Simulation summary

Be1 Li2 O4 Si1 (No. 20)
functional: r2SCAN
calculated least direct gap: 6.58 eV

three-coordinate fluorine with a neighboring titanium atom in HfO2 at a relative chemical potential Δμ(O) of −4.5 eV
functional: VASP (HSE06 single points, Freysoldt)
remark: Fermi level 2 eV below the conduction edge
formation energy: -1.43 eV